Computed values

Calculations on a pair made of a substitutional As impurity and a substitutional P impurity in diamond (C) with HSE06 (remark: shallow levels aren't counted) yield a most positive stable charge state of 2 e.